Formula & Space group & Functional & Result \\
\hline
orthorhombic RhAgZn$_{6}$ & Pmm2 & DFT-r2SCAN & reflectance dip wavelength 470 nm; reflectivity at the dip wavelength 49 % \\
tetragonal Pt(NH$_{3}$)$_{4}$Cl$_{2}$ & I4/mmm & r²SCAN+rVV10 & V/N 11 Å³/atom \\